Simulation summary

Crystal, Symmetry, Case, Theory, Remark, Result
B1 C4 Cu1 N4, "P4̄3m, #215", "tungsten atom occupying a copper lattice site (W_{Cu}), 1/4 substitution", revM11, doubtful, calculated widest DOS gap near the Fermi level E_F 2.445 eV
Sr2GeO4, I4/mmm, "neutral Sr vacancy, 35-atom cell", r²SCAN0, -, calculated widest DOS gap near the Fermi level E_F 4.128 eV; calculated E_LUMO − E_HOMO 0.913 eV; total spin magnetic moment of the cell 2 Bohr magnetons; largest single-site spin moment (m_max) 0.459 Bohr magnetons